* the reaction CH3I* → CH3* + I* on Si-terminated C54-TiSi2(111): RPBE//rev-vdW-DF2 activation barrier from the adsorbed reactant 0.74 eV, energy of the transition state relative to the gas-phase reactant 0.82 eV
* reaction AlCpI* → AlI* + (Cp)* on Al/Rh-terminated RhAl(110): rev-vdW-DF2 (remark: this method missed its lab check) activation barrier from the adsorbed reactant 0.29 eV
* silicon nitride wet-etch step in which water, aided by H$_3$PO$_4$, cleaves the Si-N bond of the model cluster SiF$_3$-N(SiH$_3$)$_2$ in aqueous solution, 1 M etchant, 3 more waters treated explicitly, associative channel: r2SCAN-D4/SMD//B3LYP-D4 (remark: this method missed its lab check; a lower path may exist; ωB97M-V's Si-N barriers are far below those from measured etch rates) Gibbs energy barrier at 25 °C (largest rise from the reactants or any minimum reached first) 36.5 kJ/mol, log10 of the Eyring rate per bond in s⁻¹ (25 °C, 1 mol/L of etchant) 6.4
* Ge-doped o-ZrO$_2$ (Pca2₁) at 6.25% of the cation sites, with the dopants layered in successive adjacent cation planes perpendicular to b, tetragonal-phase-mediated homogeneous ferroelectric switching, Zr$_{30}$Ge$_2$O$_{64}$ supercell, zero external stress: HSE06 on r2SCAN+rVV10 geometries (remark: not checked against measurements; the path passes a structure below both polar states) switching barrier 1.7 meV per formula unit
* hydrogen interstitial defect in amorphous In-Ga-Zn oxide of metal composition In:Ga:Zn = 2:3:1, two H–Ga bonds (1.54 Å, 1.92 Å), first O neighbour of H at 2.38 Å, defect in the -1 charge state: r2SCAN (remark: a learned potential made the glass; this method's wavenumbers just missed their lab check) highest harmonic wavenumber of H 2074 cm-1, Bader charge of H -0.40 e
* ordered Hf$_{0.5}$Zr$_{0.5}$O$_2$ (Pc), magnesium-for-hafnium substitution, polar orthorhombic phase, Hf and Zr in alternate (001) planes, charge -1, spin 1/2, about C1 symmetry, nucleus: Hf with 7 O at 2.03 to 2.26 Å, 2.26 Å from the atom with the most spin: DD-PBE0 on HSE06 geometries net spin on the atom (in its Voronoi cell) -0.011 electrons
* amorphous multicomponent oxide with In, Ga and Zn cations in a mole ratio of 1:1:4, O atom (bonded to 1 In, 1 Ga and 1 Zn; 1.95 Å from the defect) at interstitial H (charge -1; as a hydroxyl; nearest metals Zn at 2.4 Å, Zn at 2.5 Å, Ga at 2.5 Å, Ga at 2.8 Å and In at 3.2 Å): r2SCAN (remark: such values missed their lab check; a learned potential made the glass; it may ionize in a larger cell; metals trap two of the electrons, and in HSE06 such forms are almost never as stable as charge +1; includes a lasting rearrangement of the glass) quadrupole coupling C_Q of ¹⁷O 5.10 MHz, field-gradient asymmetry η 0.51
* gaseous SnCl2(NMe2), name: dichloro(dimethylamido)tin: ωB97X-D3(BJ) Hirshfeld charge on the Sn atom 0.33 e, Hirshfeld charge on each Cl atom -0.29 e, Hirshfeld charge on the dimethylamido ligand 0.24 e, Hirshfeld spin population on the Sn atom 0.02, Hirshfeld spin population on each Cl atom 0.01, Hirshfeld spin population on the dimethylamido ligand 0.95
* near-interfacial V_O defect containing 2 added H atoms, a-Al$_2$O$_3$ on a-SiO$_2$, 0.6 Å deep in a-Al$_2$O$_3$, measured from interface 1: r2SCAN (remark: one site in one model; includes a wider rearrangement of the stack; the same calculation in HSE06 missed its lab check) transition level above valence band of amorphous Al2O3 (+2/0) 2.13 eV
* aqueous-phase ligand substitution step [Cu(H$_2$O)$_6$]²⁺ + C$_2$H$_3$N$_3$ ⇄ [Cu(C$_2$H$_3$N$_3$)(H$_2$O)$_5$]²⁺ + H$_2$O, ligand, in any protonation state: 1,2,3-triazole: ωB97M-V/SMD//B3LYP-D4 with no outer waters (remark: this method missed its lab check; the method's mean absolute error on like measurements is 8.1 log units) log10 of the binding constant at 25 °C 3.5, standard Gibbs energy of reaction at 25 °C -19.8 kJ/mol
* 4H-silicon carbide, phosphorus-for-silicon substitution, most stable configuration of each charge state: HSE06 (remark: not checked against measurements) relaxation volume (charge +1, Fermi level at the valence band top) -2.6 Å³, relaxation volume (charge +1, Fermi level at the conduction band bottom) -2.3 Å³, slope of the formation energy with tensile biaxial strain in the (001) plane (charge +1, Fermi level at the valence band top) 35 meV/%, slope of the formation energy with tensile strain under uniaxial stress along [100] (charge +1, Fermi level at the valence band top) 14 meV/%
* amorphous SiO$_2$ with an OH coverage of 4.1 nm⁻², etch step (*O)3Si(OH) + HCl(g) → (*O)2SiCl(OH) + *OH (HCl breaking the Si-O back bond), initial first coordination shell of one Si: four O neighbors at 1.60, 1.63, 1.64, 1.64 Å, in-plane cell area 1.45 nm²: HSE06-D3(BJ)//r2SCAN+rVV10 (remark: not checked against measurements; one patch of a glass that a learned potential made; one site of one small amorphous model; the surface is metastable, as it has a lower form) adsorption energy before reaction (negative if bound) -0.37 eV, reaction energy (from the separated reactants to the product) -0.53 eV, reaction energy (from the separated reactants to the product, at the best site found) -1.06 eV
* amorphous Si$_3$N$_4$ bearing 4.3 NH$_2$ groups and 4.3 NH groups per square nanometer, Ga atom (bonded to 3 C, and to N of the surface) of intact adsorbed GaEt3, adsorbate coverage of 0.86 per nm²: r2SCAN on r2SCAN+rVV10 geometries (remark: one small patch, and a learned potential made the glass; the surface is metastable, as it has a lower form) Bader charge of Ga (ground state) 1.29 e, Bader charge of Ga (with the core hole, counting its charge) 1.53 e, adsorbate's gain of Bader electrons with the core hole (which overstates the charge transfer) 0.17
* CH$_2$CH(CH)O* on Ir(211): RPBE//rev-vdW-DF2 (remark: the same calculation in rev-vdW-DF2 missed its lab check) formation energy (against CH4(g), H2O(g) and H2(g)) 4.25 eV
* thermal ALD of IrAl on Al/Ir-terminated IrAl(110) from Ir(C2H4)2Cp, then AlH(CH3)2, doses: 10 Pa for 2 s then 100 Pa for 10 s, with 5 s purges: a mean-field microkinetic model on optB88-vdW//rev-vdW-DF2 (worse than guessing on published processes) (remark: this model missed its lab check; the model has no sink for the precursor's carbon, so any that stays limits growth; no growth of IrAl, with solid C favoured; that may be false, as this functional puts deposition too far uphill) net Al growth per cycle (200 °C) 0.00 atoms/nm², net Ir growth per cycle (200 °C) 0.00 atoms/nm²
* gaseous MnCl(CO), name: carbonylchloromanganese: r2SCAN-D4//ωB97X-D3(BJ) (remark: not checked against measurements; the ion may have a lower form) adiabatic electron affinity 1.46 eV, anion vertical detachment energy 1.70 eV